DFT results

Compound	Case	Method	Remark	Result
substitutionally Si-doped MgZnO₂ (Pmc21), Si_Zn on 3.12% of the Zn sites, 6.6×10²⁰ cm⁻³	atomically ordered alloy, neutral dopants on a regular lattice, r2SCAN cell of the dopant-free crystal, SOC off	LAK on r2SCAN geometries	not checked against measurements	dopant scattering potential for electrons (rms matrix element times cell volume, between states 0.56 Å⁻¹ apart and 0.78 eV from the band edge) 110 eV Å³
Cl_O-doped rutile-type GeO₂ (P42/mnm) at 2.08% O-site occupancy (1.5×10^21 cm^-3)	non-SOC calculation, ordered array of neutral impurities, host at its undoped r2SCAN lattice constants	LAK on r2SCAN geometries	not checked against measurements	dopant scattering potential for electrons (rms matrix element times cell volume, between states 0.73 Å⁻¹ apart and 1.54 eV from the band edge) 67 eV Å³
GaSb (space group F-43m) doped with 5.5×10²⁰ cm⁻³ Ge occupying 3.12% of the Ga sublattice	ordered doping with neutral centers, lattice parameters constrained to undoped r2SCAN+rVV10 values, excluding spin-orbit coupling	LAK on r2SCAN geometries	not checked against measurements	dopant scattering potential for electrons (rms matrix element times cell volume, between states 0.89 Å⁻¹ apart and 0.14 eV from the band edge) 140 eV Å³
β-Ga₂O₃:Se (C2/m, [Se] = 6.3×10²⁰ cm⁻³, on 1.11% of O sites)	dopants neutral and periodically arranged, site beside 3 Ga, 1 of which tetrahedral, cell fixed at undoped r2SCAN, no SOC	r²SCAN	not checked against measurements	dopant scattering potential for electrons (rms matrix element times cell volume, between states 0.56 Å⁻¹ apart and 0.92 eV from the band edge) 21 eV Å³
heavily phosphorus-doped GaAs (F-43m, 1.4×10²¹ dopant atoms/cm³ on 6.25% of the arsenic sites)	non-SOC calculation, ordered array of neutral impurities, host at its undoped r2SCAN lattice constants	HSE06 on r2SCAN geometries	not checked against measurements	dopant scattering potential for electrons (rms matrix element times cell volume, between states 1.11 Å⁻¹ apart and 0.41 eV from the band edge) 2 eV Å³
InP (space group F-43m) doped with 6.1×10²⁰ cm⁻³ B occupying 3.12% of the In sublattice	ordered doping with neutral centers, lattice parameters constrained to undoped r2SCAN+rVV10 values, excluding spin-orbit coupling	HSE06 on r2SCAN geometries	not checked against measurements	dopant scattering potential for electrons (rms matrix element times cell volume, between states 0.93 Å⁻¹ apart and 0.90 eV from the band edge) 250 eV Å³
β-Ga₂O₃:Bi (C2/m, [Bi] = 6.3×10²⁰ cm⁻³, on 1.67% of Ga sites)	neutral dopants periodically arranged on sites with 6-fold oxygen coordination, undoped lattice constants from r2SCAN, SOC omitted	LAK on r2SCAN geometries	not checked against measurements	dopant scattering potential for electrons (rms matrix element times cell volume, between states 0.56 Å⁻¹ apart and 0.92 eV from the band edge) 110 eV Å³
In₂O₃ (cubic, Ia-3) with a substitutional Se content of 9.5×10²⁰/cm³ (3.12% of In lattice sites)	periodic neutral impurity centers of point group 1, first coordination shell of 6 O, pristine r2SCAN lattice vectors, non-SOC calculation	HSE06 on r2SCAN geometries	not checked against measurements; another form is close in energy, and other methods may prefer it	dopant scattering potential for electrons (rms matrix element times cell volume, between states 0.62 Å⁻¹ apart and 1.21 eV from the band edge) 100 eV Å³